Simulation summary

compound; space group; case; functional; result
HfV₂C₂ (hafnium vanadium carbide); C2, No. 5; -; v2-sregTM; density of states within about 0.4 eV of the Fermi level 0.548 states/eV per atom
SbTeSe4; C2/c; -; HSE06+D3(BJ); density of states within about 0.4 eV of the Fermi level 0.313 states/eV per atom
Nb₂CN; P-3m1, No. 164; +1.5% (10-10) biaxial strain, out-of-plane dimension fixed; rev-vdW-DF2; density of states within about 0.4 eV of the Fermi level 0.413 states/eV per atom
Li₄Co₃IrTe₈ (lithium cobalt iridium telluride); R-3m, No. 166; -; r2SCAN+rVV10; density of states within about 0.4 eV of the Fermi level 0.288 states/eV per atom
Co₄La₂SiGeN₂; Amm2, No. 38; moments aligned ferromagnetically; DFT (r2SCAN); "density of states within about 0.4 eV of the Fermi level 0.604 states/eV per atom; spin polarisation near the Fermi level -26.56 %; largest spin moment on one atom 1.192 μB"
MoSnPt₃Se₁₀ (molybdenum tin platinum selenide); P3m1, No. 156; -; DFT (LDA); density of states within about 0.4 eV of the Fermi level 0.313 states/eV per atom
PtCo₅Al₆ intermetallic; Cmmm, No. 65; -; DFT-PBEsol; "density of states within about 0.4 eV of the Fermi level 0.503 states/eV per atom; spin polarisation near the Fermi level 20.10 %; largest spin moment on one atom 0.316 μB"
Cu₃Zn₃S₅Se; P1, No. 1; -; DFT (r2SCAN); density of states within about 0.4 eV of the Fermi level 0.565 states/eV per atom
Zr₅NbC₅ (zirconium niobium carbide); C2/m, No. 12; [001] axis strained uniaxially by +0.75%; HSEsol; "density of states within about 0.4 eV of the Fermi level 0.254 states/eV per atom; energy relative to the unstrained cell 0.884 meV/atom; uniaxial stress, positive in tension 2.882 GPa"
Nb₁₅Co intermetallic; Cmmm, No. 65; [010] axis strained uniaxially by +1.6%; DFT (LDA); density of states within about 0.4 eV of the Fermi level 1.178 states/eV per atom
Cu₃AsS₄; Fmm2, No. 42; -; OFR2; density of states within about 0.4 eV of the Fermi level 0.212 states/eV per atom
ZrNb₃Se₈ (zirconium niobium selenide); R-3m, No. 166; ε_biax = +1.2% in the (0001) plane; MS-PBEl; density of states within about 0.4 eV of the Fermi level 0.530 states/eV per atom
ScTiHf₂Pd₁₂ intermetallic; I4/mmm, No. 139; -1.5% [100] uniaxial strain, lateral dimensions fixed; WC; density of states within about 0.4 eV of the Fermi level 0.159 states/eV per atom
HfZr3Ti3Ga; P3m1; -; DFT (LDA); density of states within about 0.4 eV of the Fermi level 1.133 states/eV per atom
V4Se7S; P3m1; spins ferromagnetic; rSCAN; "density of states within about 0.4 eV of the Fermi level 0.472 states/eV per atom; spin polarisation near the Fermi level 67.77 %; largest spin moment on one atom 1.340 μB"
Zr₄HfMoN₆ (zirconium hafnium molybdenum nitride); C2/m, No. 12; -; DFT (r2SCAN); "density of states within about 0.4 eV of the Fermi level 0.306 states/eV per atom; shear modulus (Hill average) 71.03 GPa; Young's modulus (Hill average) 186.0 GPa; Poisson's ratio (Hill average) 0.309; longitudinal speed of sound in a polycrystal 5.878 km/s; transverse speed of sound in a polycrystal 3.088 km/s"